First-principles data

At the RPBE on r²SCAN geometries level, a substitutional ruthenium impurity at the aluminum site in vanadium aluminum carbide (V2AlC) (space group P63/mmc) (remark: not checked against measurements) shows a solution energy (against bulk Ru and bulk Al) of 0.56 eV.
According to r2SCAN, an extra Na atom in amorphous Ta3N5 (Fermi level at mid-gap) (remark: not checked against measurements; a learned potential made the glass) has a most stable charge state of 1 e.
At the r2SCAN level, an In atom (bonded to 5 O; 2.63 Å from the defect) at interstitial H (charge -1; as H on metal; nearest metals Ga at 1.6 Å, In at 2.6 Å, Zn at 2.7 Å, In at 3.4 Å and Ga at 3.6 Å) in amorphous InGaZnO4 of low density (4.75 g/cm³) (remark: such values missed their lab check, which had only other elements; a learned potential made the glass; usually not the lowest form at this charge) shows a quadrupole coupling C_Q of ¹¹⁵In of -211 MHz and a field-gradient asymmetry η of 0.74.
According to HSE06 on r²SCAN geometries, an O atom (bonded to 3 In and 1 Zn; 3.30 Å from the defect) at an O vacancy (charge +2; the missing O was bonded to 3 In and 1 Ga; nearest metals Ga at 1.6 Å, In at 2.1 Å, In at 2.5 Å, In at 2.8 Å and In at 3.3 Å) in amorphous phase of In-Ga-Zn-O with 4:1:1 cation stoichiometry (remark: such values missed their lab check; a learned potential made the glass) has a quadrupole coupling C_Q of ¹⁷O of 2.23 MHz.
At the transition-state theory on HSE06-D3(BJ)//r²SCAN+rVV10 level, the reaction O-H* + Ru(EtCp)2 → O-Ru(EtCp)* + EtCpH (Ru(EtCp)2 = bis(ethylcyclopentadienyl)ruthenium) at a full inhibitor layer of bis(dimethylamino)dimethylsilane (bound by SiMe2(NMe2)2 + H* → SiC4H12N* + C2H7N; 2.3 per nm²), less one molecule per cell, on hydroxylated monoclinic ZrO2(-111), with 4.5 bridging OH per nm² (1.33 nm² cell, gas at 10 Pa) (remark: not checked against measurements; with estimated vibrations) shows a log10 of the net rate per site in s⁻¹, ignoring competing reactions (150 °C) of -21.4, a log10 of the net rate per site in s⁻¹, ignoring competing reactions (250 °C) of -17.1 and a log10 of the net rate per site in s⁻¹, ignoring competing reactions (350 °C) of -14.6.
According to ωB97M-V/C-PCM//B3LYP-D4, Ge–O bond cleavage in GeCl3-OGeH3 (a cluster model of GeO2) by H3PO4 in aqueous solution (associative pathway, 3 additional explicit waters, etchant concentration 1 mol/L) (remark: this method missed its lab check) has a Gibbs energy of the reactant complex relative to the separated reactants (25 °C) of 45.1 kJ/mol, a Gibbs energy of the first transition state relative to the separated reactants (Ge-O forms, 25 °C) of 34.2 kJ/mol, a Gibbs energy of the first intermediate relative to the separated reactants (adduct, 25 °C) of 18.1 kJ/mol, a Gibbs energy of the second transition state relative to the separated reactants (2 H transfers, 25 °C) of 46.4 kJ/mol, a Gibbs energy of the second intermediate relative to the separated reactants (adduct, 25 °C) of 48.5 kJ/mol and a Gibbs energy of the third transition state relative to the separated reactants (Ge-O breaks, 25 °C) of 56.1 kJ/mol.
At the r²SCAN on r²SCAN+rVV10 geometries level, an F atom (bonded to O of the surface) of reacted F2 (split into F (on Si) and FHO (with OH from the slab, with no bond to the surface)) on OH-terminated amorphous SiO2 (4.1 OH nm⁻²) (surface concentration Γ = 0.69 nm⁻²) (remark: one small patch, and a learned potential made the glass; the surface is metastable, as it has a lower form; other products may be lower; less sure, as electrons probably drifted into a level that the hole pulls down) shows a Bader charge of F (with the core hole, counting its charge) of 0.19 e and an adsorbate's gain of Bader electrons with the core hole (which overstates the charge transfer) of 0.61.
At the ωB97M-V without VV10//ωB97X-D3(BJ) level, gaseous SiI4 (name: silicon tetraiodide) shows a dipole moment of 0.00 D.
At the LAK + Landauer transport level, the C54 TiSi2(001) / 4 atomic planes of bcc Ta(110) / bcc Mo(110) junction (stack order bottom-up, domain matching of 6:15:16 surface cells, strains within 4%, in-plane rotations of close-packed directions of 1° and 0° across successive interfaces, axis convention a < b < c) (remark: the same calculation in r2SCAN missed its lab check on sharp joins of pure metals; an idealized interface; may not be converged) shows a specific resistance of 2.88 fΩ m², a mean electron reflection probability (incident from the lower TiSi2) of 56.4 %, a mean electron reflection probability (incident from the upper Mo) of 78.3 % and a Landauer conductance per area of 0.2340 ×10¹⁵ S/m².
According to transition-state theory on optB88-vdW//r²SCAN+rVV10, the reaction SiH2(NEt2)2 → SiH(NEt2)2* + H* (SiH2(NEt2)2 = bis(diethylamino)silane) at a full inhibitor layer of butanethiol (bound by BuSH → C4H9S* + ½ H2; 5.9 per nm²), less one molecule per cell, on bare Mo(110) surface (1.54 nm² supercell, gas pressure 10 Pa) (remark: not checked against measurements; from a constrained structure, not a true saddle; with estimated vibrations) has a log10 of the rate constant of the reaction from the adsorbed state in s⁻¹ (250 °C) of -37.0.
At the DD-PBE0 on HSE06 geometries level, a vacant oxygen site adjacent to a substitutional silicon impurity at the aluminum site in sapphire (alumina) (charge -2, spin 1/2, about C1 symmetry, nucleus: O with 3 Al at 1.78 to 1.85 Å, 2.37 Å from the atom with the most spin) shows an isotropic ¹⁷O hyperfine coupling a of -83.7 MHz, an axial ¹⁷O hyperfine coupling b (A∥ = a + 2b) of -10.7 MHz and a net spin on the atom (in its Voronoi cell) of 0.080 electrons.
At the PBEsol on HSE06 geometries level, vanadium on a lattice site in diamond cubic silicon (charge 0, spin 1/2, about D2d symmetry, nucleus: Si with 4 Si at 2.36 Å, 5.94 Å from the atom with the most spin, mean of 4 alike) (remark: the ground state is unsure; not a gapped ground state in this method; sensitive to the k-mesh) shows a net spin on the atom (in its Voronoi cell) of -0.005 electrons.
According to LAK on r²SCAN geometries, an O atom (bonded to 2 In, 1 Ga and 1 Zn; 2.78 Å from the defect) at an O vacancy holding one H (charge +1; as H on metal; the missing O was bonded to 1 In, 1 Ga and 1 Zn; nearest metals Ga at 1.8 Å, In at 2.3 Å, Zn at 2.6 Å, Ga at 3.3 Å and Zn at 3.5 Å) in amorphous phase of In-Ga-Zn-O with 2:1:1 cation stoichiometry (remark: such values missed their lab check; a learned potential made the glass; the sign means little, as η is near 1) has a quadrupole coupling C_Q of ¹⁷O of -2.07 MHz.
According to HSE06+rVV10 on r²SCAN+rVV10 geometries, one Cu adatom on 6% biaxially tensile-strained free-standing monolayer 1H-MoS2 with two S vacancies, one on each face, as near as they can be (adsorption site, 79-atom periodic sheet) has a highest filled level relative to the vacuum (on the atom's side) of -6.02 eV and a lowest empty level relative to the vacuum (on the atom's side) of -5.29 eV.
At the ωB97X-D3(BJ) level, gaseous Si(nPr)(OMe)2⁺ (singlet, cation of: dimethoxo(propyl)silicon) shows a Hirshfeld charge on the Si atom of 0.72 e, a Hirshfeld charge on the propyl ligand of 0.22 e and a Hirshfeld charge on each methoxo ligand of 0.04 e.
At the ωB97M-V//ωB97X-D3(BJ) level, the gas-phase dissociation tBu-amd⁻ → (CH3)2CNC(CH3)NC(CH3)3 + CH3⁻ (parent molecule: the neutral radical of the N,N'-di-tert-butylacetamidinato ligand) (remark: not checked against measurements) shows a dissociation energy at 0 K of 2.63 eV.